Simulation summary

1. wurtzite ZnO:Al with 12.5% cation-site substitution and 6.25% of cation sites vacant for charge compensation, stress-free, one quasi-random Zn39Al6O48 cell: r2SCAN+rVV10 average internal cell parameter u, in units of c 0.3825